Simulation summary

Task: estimate the DFT-r2SCAN result for Co2Ge (Pnma).
Answer: formation enthalpy 0.0 eV/atom

Task: estimate the r2SCAN+SOC result for La2Zn3Ga2 (C2/m) (remark: doubtful: it includes the strain energy of another functional's geometry).
Answer: formation enthalpy -0.5 eV/atom

Task: estimate the r2SCAN+rVV10 result for TiTaO4 (P2/c, No. 13).
Answer: formation enthalpy -3.2 eV/atom

Task: estimate the DFT-PBEsol result for Hf2NbVN4 (Cm, No. 8).
Answer: formation enthalpy -1.5 eV/atom

Task: estimate the DFT-r2SCAN result for Zr2VCu3 (R-3m).
Answer: formation enthalpy -0.1 eV/atom

Task: estimate the DFT-PBEsol result for Ti3Ru4Al (I4/mmm, No. 139).
Answer: formation enthalpy -0.8 eV/atom

Q: What does r2SCAN+rVV10 give for NbNi2Al3 (P4/mmm, No. 123) (remark: doubtful: it includes the strain energy of another functional's geometry)?
A: The formation enthalpy is -0.6 eV/atom.

Q: What does PET-OMat-S (machine-learned potential) give for Sc3RhNi2Si3 (Amm2, No. 38)?
A: The formation enthalpy is -0.9 eV/atom.

Q: What does DFT-PBEsol give for Ga5PAs4 (Imm2, No. 44)?
A: The formation enthalpy is -0.3 eV/atom.

Q: What does DFT-r2SCAN give for PtNiAl3 (P3m1, No. 156)?
A: The formation enthalpy is -0.9 eV/atom.

Task: estimate the DFT-PBEsol result for Mg4Au2Sn (R-3m, No. 166).
Answer: formation enthalpy -0.4 eV/atom

Q: What does DFT-r2SCAN give for MgAl3Sc2Cd2 (Immm, No. 71)?
A: The formation enthalpy is -0.3 eV/atom.

Q: What does rev-vdW-DF2 give for InLaSe3 (P2_1/m, No. 11) (remark: doubtful: it includes the strain energy of another functional's geometry)?
A: The formation enthalpy is -1.2 eV/atom.

Task: estimate the DFT (LDA) result for Cs2PbBr4 (C2/m) (remark: doubtful: it includes the strain energy of another functional's geometry).
Answer: formation enthalpy -1.7 eV/atom

Experimentally, GeO2 (phase not stated) has a formation enthalpy of -580 kJ/mol, or -2.004 eV/atom (298 K).
Q: What does revTPSS give for GeO2 (Pnma, No. 62) (remark: doubtful: it includes the strain energy of another functional's geometry)?
A: The formation enthalpy is -1.5 eV/atom.

Q: What does PET-MAD-S 1.6 (machine-learned potential) give for FrK2H3 (P-3m1, No. 164)?
A: The formation enthalpy is -0.2 eV/atom.